{"compound": "Ba2HfSe3S", "space_group": "Immm, no. 71", "method": "r2SCAN+rVV10 and r2SCAN", "mean polar LO phonon energy [meV]": 25}